Crystal  Case  Functional  Remark  Segregation energy from a substitutional site in bulk Ru (negative if bound) [eV]
Cr impurity at the (10-12) symmetric tilt boundary with [1-210] tilt axis in hexagonal close-packed Ru  on a Ru site at a distance of 1.9 Å from the grain boundary plane, 1 solute atom per 0.69 nm² of boundary  r2SCAN meta-GGA  this method missed its lab check  -0.15